DFT results

Sn in Fm-3m, no. 225; DFT-PBE; density of states within about 0.2 eV of the Fermi level: 0.547 states/eV per atom; mean Fermi velocity: 14.54 10⁵ m/s
NbWO4(100) in Cmmm, no. 65, 6.9 Å thick layer; DFT (LDA); density of states within about 0.2 eV of the Fermi level: 0.730 states/eV per atom
NiFe in P-6m2, no. 187; DFT-PBEsol (remark: doubtful); density of states within about 0.2 eV of the Fermi level: 0.946 states/eV per atom
ε-Cu3Sn(100) in Pmmn, no. 59, 8.5 Å thick layer; DFT-PBEsol; density of states within about 0.2 eV of the Fermi level: 0.325 states/eV per atom
RbFe2As2(101) in I4/mmm, no. 139, 10.7 Å thick layer; DFT-PBEsol (remark: doubtful); density of states within about 0.2 eV of the Fermi level: 0.775 states/eV per atom; spin polarisation near the Fermi level: -21.49 %; largest spin moment on one atom: 2.195 μB
PbSi2Ge3(010) in Imm2, no. 44, 12.2 Å thick layer; DFT-PBE; density of states within about 0.2 eV of the Fermi level: 0.200 states/eV per atom
Mg2ZnPd in Fm-3m, (110) surface, 4.6 Å film; DFT-r2SCAN; density of states within about 0.2 eV of the Fermi level: 0.524 states/eV per atom
Nb; DFT-r2SCAN; density of states within about 0.2 eV of the Fermi level: 1.460 states/eV per atom; mean Fermi velocity: 5.821 10⁵ m/s
LiZrTa in P63/mmc, no. 194; r²SCAN+D3(BJ); density of states within about 0.2 eV of the Fermi level: 1.380 states/eV per atom
CdI2-type FeBr2, two-dimensional structure, 2 monolayers; r²SCAN+rVV10; density of states within about 0.2 eV of the Fermi level: 0.839 states/eV per atom; spin polarisation near the Fermi level: -100 %; largest spin moment on one atom: 3.579 μB
FePd3(110) in Pmmm, no. 47, 8.9 Å thick layer; DFT-PBE; density of states within about 0.2 eV of the Fermi level: 0.827 states/eV per atom; spin polarisation near the Fermi level: -47.64 %
WC-type NbN in P-6m2, (11-20) surface, 7.3 Å film; DFT-PBEsol; density of states within about 0.2 eV of the Fermi level: 0.570 states/eV per atom
Ge5Si2C(11-20) in P3m1, no. 156, 5.7 Å thick layer; DFT-PBE (remark: doubtful); density of states within about 0.2 eV of the Fermi level: 0.176 states/eV per atom
TiS, (11-20) film, about 8 Å thick, with Se for the outermost S; BLYP; density of states within about 0.2 eV of the Fermi level: 0.873 states/eV per atom; largest spin moment on one atom: 0.011 μB
AuCuSn2 in P-3m1, no. 164; DFT (LDA); density of states within about 0.2 eV of the Fermi level: 0.322 states/eV per atom
RuCuAl4(11-20) in R-3m, no. 166, 6.2 Å thick layer; DFT-PBE; density of states within about 0.2 eV of the Fermi level: 0.652 states/eV per atom
hexagonal VSi2(0001), 10.6 Å thick layer; DFT-r2SCAN; density of states within about 0.2 eV of the Fermi level: 0.411 states/eV per atom; spin polarisation near the Fermi level: -6.89 %; largest spin moment on one atom: 1.457 μB
TaPbS2 in P63/mmc, no. 194; DFT-PBE (remark: doubtful); density of states within about 0.2 eV of the Fermi level: 0.336 states/eV per atom
WC-type MoP(11-20), 9.6 Å thick layer; DFT-PBEsol; density of states within about 0.2 eV of the Fermi level: 0.896 states/eV per atom
TaTiRu2(110) in P4/mmm, no. 123, 8.7 Å thick layer; PW91 (remark: doubtful); density of states within about 0.2 eV of the Fermi level: 0.721 states/eV per atom
TaNbC2(010) in C2/m, no. 12, 7.9 Å thick layer; DFT-PBE; density of states within about 0.2 eV of the Fermi level: 0.502 states/eV per atom
RhTe2(100) in Pnnm, no. 58, 13.5 Å thick layer; DFT-PBE (remark: doubtful); density of states within about 0.2 eV of the Fermi level: 0.785 states/eV per atom
VS2 in P-3m1, no. 164, two-dimensional structure, 1L nanosheet; DFT-PBE; density of states within about 0.2 eV of the Fermi level: 0.783 states/eV per atom
NbSSe in P63mc, no. 186, two-dimensional structure, 4 monolayers; MS2; density of states within about 0.2 eV of the Fermi level: 0.878 states/eV per atom
cubic TaC(001), 8.9 Å thick layer; DFT-PBEsol; density of states within about 0.2 eV of the Fermi level: 0.301 states/eV per atom
InBi, thin film exposing the (100) face, about 12 Å thick, with antimony in place of the outermost bismuth; DFT-PBE; density of states within about 0.2 eV of the Fermi level: 0.437 states/eV per atom
WRuP2(010) in Pmn21, no. 31, 17.4 Å thick layer; DFT-PBEsol; density of states within about 0.2 eV of the Fermi level: 0.607 states/eV per atom
Hg3Li in P63/mmc; DFT-PBE; density of states within about 0.2 eV of the Fermi level: 0.290 states/eV per atom
BaSn5(11-20) in P6/mmm, no. 191, 5.3 Å thick layer; DFT-r2SCAN (remark: doubtful); density of states within about 0.2 eV of the Fermi level: 0.291 states/eV per atom
Mo(110), 4.5 Å thick layer; DFT-PBE; density of states within about 0.2 eV of the Fermi level: 1.005 states/eV per atom
NiAs-type NiTe in P63/mmc, (10-10) surface, 13.8 Å film; DFT-PBEsol; density of states within about 0.2 eV of the Fermi level: 0.615 states/eV per atom
PdGe, thin film exposing the (001) face, thickness ≈ 10 Å; WC; density of states within about 0.2 eV of the Fermi level: 0.520 states/eV per atom